Calculated properties

1. SrCa2I6 (P-6): r2SCAN (remark: doubtful: the cell and its end members may not have kept one structure) ΔE_mix vs. P-62m SrI2 and P-62m CaI2 -1.890 meV/atom